{"compound": "TiMnPdCd", "space_group": "Pmmm", "system": "+0.75% biaxial strain in the (010) plane", "method": "DFT (PBEsol)", "remark": "doubtful", "a-axis lattice constant [Å]": 3.583, "lattice parameter b [Å]": 3.989, "c lattice constant [Å]": 4.268, "ρ [g/cc]": 8.757, "average distance from each atom to its closest neighbor [Å]": 2.681, "minimum distance from Ti to its nearest neighbors [Å]": 2.681}
{"compound": "intermetallic Pd3Ag2Cu2", "space_group": "C2/m, monoclinic", "method": "DFT (PBEsol)", "a-axis lattice constant [Å]": 8.624, "lattice parameter b [Å]": 3.952, "c lattice constant [Å]": 5.888, "ρ [g/cc]": 11.02, "average distance from each atom to its closest neighbor [Å]": 2.600, "lattice parameter β (conventional cell) [deg]": 95.89}
{"compound": "sodium beryllium lead phosphide (Na2BePbP2)", "space_group": "P3m1, trigonal", "system": "-2% biaxial strain parallel to (0001)", "method": "HSE06 hybrid DFT", "a-axis lattice constant [Å]": 3.727, "c lattice constant [Å]": 10.56, "ρ [g/cc]": 4.239, "average distance from each atom to its closest neighbor [Å]": 2.568, "minimum distance from Pb to its nearest neighbors [Å]": 2.597, "largest Pb–ligand distance in the first coordination shell [Å]": 2.597}
{"compound": "C23H11F5Se2S2", "space_group": "P-1, triclinic", "method": "rVV10", "remark": "doubtful", "a-axis lattice constant [Å]": 8.508, "c lattice constant [Å]": 12.38}
{"compound": "Hf2NiSi2", "space_group": "C2/m", "system": "-1.2% biaxial strain in the (001) plane", "method": "r2SCAN meta-GGA", "a-axis lattice constant [Å]": 9.550, "lattice parameter b [Å]": 3.808, "c lattice constant [Å]": 9.436, "ρ [g/cc]": 10.28, "average distance from each atom to its closest neighbor [Å]": 2.437, "minimum distance from Ni to its nearest neighbors [Å]": 2.239}
{"compound": "S2Te4V3", "space_group": "P3m1, trigonal", "system": "FM state", "method": "rev-vdW-DF2", "a-axis lattice constant [Å]": 3.417, "c lattice constant [Å]": 20.06, "ρ [g/cc]": 5.955, "average distance from each atom to its closest neighbor [Å]": 2.589}
{"compound": "Mn3Co4Al", "space_group": "Cmmm", "system": "+0.75% biaxial strain in the (001) plane", "method": "DFT (PBEsol)", "a-axis lattice constant [Å]": 5.646, "lattice parameter b [Å]": 11.29, "c lattice constant [Å]": 2.808, "ρ [g/cc]": 7.933, "average distance from each atom to its closest neighbor [Å]": 2.431, "minimum distance from Mn to its nearest neighbors [Å]": 2.423}
{"compound": "magnesium cadmium zinc selenide (MgCdZn4Se6)", "space_group": "P3m1, trigonal", "system": "uniaxial [1-100] strain of -0.75%", "method": "HSE06 hybrid DFT", "a-axis lattice constant [Å]": 4.083, "c lattice constant [Å]": 20.25, "ρ [g/cc]": 4.926, "average distance from each atom to its closest neighbor [Å]": 2.486, "minimum distance from Mg to its nearest neighbors [Å]": 2.533, "largest Mg–ligand distance in the first coordination shell [Å]": 2.576}
{"compound": "strontium tin iodide (Sr2SnI6)", "space_group": "R-3m, rhombohedral", "method": "r2SCAN+rVV10", "a-axis lattice constant [Å]": 4.665, "c lattice constant [Å]": 63.02, "ρ [g/cc]": 4.427, "average distance from each atom to its closest neighbor [Å]": 3.253}
{"compound": "manganese rhodium cobalt arsenide (Mn2RhCoAs2)", "space_group": "Pm, monoclinic", "method": "DFT (PBE)", "a-axis lattice constant [Å]": 6.258, "lattice parameter b [Å]": 3.625, "c lattice constant [Å]": 11.00, "lattice parameter β (conventional cell) [deg]": 90.60}
{"compound": "O6Si2Ti", "space_group": "C2, monoclinic", "system": "uniaxial [010] strain of +3.6%", "method": "r2SCAN meta-GGA", "a-axis lattice constant [Å]": 9.272, "lattice parameter b [Å]": 5.087, "c lattice constant [Å]": 5.655, "ρ [g/cc]": 2.490, "average distance from each atom to its closest neighbor [Å]": 1.641, "minimum distance from O to its nearest neighbors [Å]": 1.619}
{"compound": "As2CrK2O8", "space_group": "Pba2, orthorhombic", "method": "PBE+U", "a-axis lattice constant [Å]": 8.639, "lattice parameter b [Å]": 8.831, "c lattice constant [Å]": 5.728}
{"compound": "hafnium chromium silicide (Hf2CrSi2)", "space_group": "C2/m, monoclinic", "system": "FM state", "method": "r2SCAN meta-GGA", "a-axis lattice constant [Å]": 10.14, "lattice parameter b [Å]": 3.832, "c lattice constant [Å]": 9.475, "ρ [g/cc]": 9.528, "average distance from each atom to its closest neighbor [Å]": 2.498, "lattice parameter β (conventional cell) [deg]": 118.2}
{"compound": "intermetallic Mo2W2PdPt7", "space_group": "Pmm2, orthorhombic", "system": "-1.5% biaxial strain parallel to (001)", "method": "r2SCAN meta-GGA", "a-axis lattice constant [Å]": 2.724, "lattice parameter b [Å]": 3.903, "c lattice constant [Å]": 16.78, "ρ [g/cc]": 18.91, "average distance from each atom to its closest neighbor [Å]": 2.723, "minimum distance from Pt to its nearest neighbors [Å]": 2.722}
{"compound": "C3H5N9", "space_group": "P-1, triclinic", "system": "pressure: 3 GPa", "method": "HSE06+D3", "a-axis lattice constant [Å]": 4.781, "lattice parameter b [Å]": 5.721, "c lattice constant [Å]": 11.30, "ρ [g/cc]": 1.912, "average distance from each atom to its closest neighbor [Å]": 1.185, "minimum distance from H to its nearest neighbors [Å]": 1.015}
{"compound": "ordered Mg0.2Cd0.4Hg0.4Te", "space_group": "Imm2, orthorhombic", "method": "HSE06 hybrid DFT", "a-axis lattice constant [Å]": 4.633, "lattice parameter b [Å]": 4.634, "c lattice constant [Å]": 32.61, "ρ [g/cc]": 6.110, "average distance from each atom to its closest neighbor [Å]": 2.828, "minimum distance from Mg to its nearest neighbors [Å]": 2.797}